First-principles data

DD-PBE0 on HSE06 geometries run on θ-alumina, F-on-O substitution, charge 0, spin 1/2, on the O site with 3 Al at a mean 1.79 Å, about Cs symmetry, nucleus: Al with 6 O at 1.84 to 2.01 Å, 3.23 Å from the atom with the most spin, mean of 2 alike (remark: this charge is never the stable one; the isotropic part lacks core polarization) finished: isotropic ²⁷Al HFCC = 26.6 MHz, b(²⁷Al) = (A∥ − A_iso)/2 = 1.40 MHz